According to r2SCAN+rVV10, tetragonal (P42/nmc) HfO2:Lu with Lu at a cation-site fraction of 6.25% and compensating V_O at an O-site fraction of 1.56% (stress-free, one quasi-random Hf30Lu2O63 cell) has an average effective coordination number of Lu of 7.6, an average bond length of Lu of 2.281 angstrom, an average effective coordination number of Hf of 6.7, an average bond length of Hf of 2.142 angstrom, an average effective coordination number of O of 3.4 and an average bond length of O of 2.149 angstrom. According to r2SCAN+rVV10, tetragonal (P42/nmc) ZrO2:Lu with Lu at a cation-site fraction of 18.8% and compensating V_O at an O-site fraction of 4.69% (stress-free, one quasi-random Zr26Lu6O61 cell) (remark: nearer to cubic than to tetragonal) has an average effective coordination number of Lu of 7.5, an average bond length of Lu of 2.288 angstrom, an average effective coordination number of Zr of 6.8, an average bond length of Zr of 2.154 angstrom, an average effective coordination number of O of 3.6 and an average bond length of O of 2.175 angstrom. At the r2SCAN+rVV10 level, Lu,Nb co-doped antipolar orthorhombic Pbca ZrO2 with 12.5% Lu and 12.5% Nb on the cation sites (stress-free, one quasi-random Zr24Lu4Nb4O64 cell) shows an average effective coordination number of Lu of 6.8, an average bond length of Lu of 2.229 angstrom, an average effective coordination number of Zr of 6.8, an average bond length of Zr of 2.148 angstrom, an average effective coordination number of Nb of 6.6 and an average bond length of Nb of 2.048 angstrom. At the r2SCAN+rVV10 level, tetragonal (P42/nmc) ZrO2:Lu with Lu at a cation-site fraction of 6.25% and compensating V_O at an O-site fraction of 1.56% (clamped to the polar phase's (001) plane at 0% biaxial strain, in its own lowest orientation, one quasi-random Zr30Lu2O63 cell) shows an average effective coordination number of Lu of 7.3, an average bond length of Lu of 2.282 angstrom, an average effective coordination number of Zr of 6.5, an average bond length of Zr of 2.150 angstrom, an average effective coordination number of O of 3.3 and an average bond length of O of 2.157 angstrom.